Q: What does r2SCAN+U give for Sr2Mn3O8 (C2/m)?
A: The average Bader charge of Sr is 1.64 e, the average Bader charge of Mn is 1.99 e and the average Bader charge of O is -1.16 e.

Q: What does r2SCAN+U+rVV10 give for Rb3Mn2Cl7 (I4/mmm)?
A: The average Bader charge of Rb is 0.88 e, the average Bader charge of Mn is 1.46 e and the average Bader charge of Cl is -0.79 e.

Task: estimate the r2SCAN+rVV10 result for ordered CsCdAs0.5P0.5 (P4mm).
Answer: average Bader charge of Cs 0.69 e, average Bader charge of Cd 0.49 e, average Bader charge of As -1.15 e and average Bader charge of P -1.22 e

Task: estimate the r2SCAN+rVV10 result for C5H16NO5P (P-1).
Answer: average Bader charge of C 0.28 e, average Bader charge of H 0.19 e, average Bader charge of P 3.86 e, average Bader charge of O -1.46 e and average Bader charge of N -1.04 e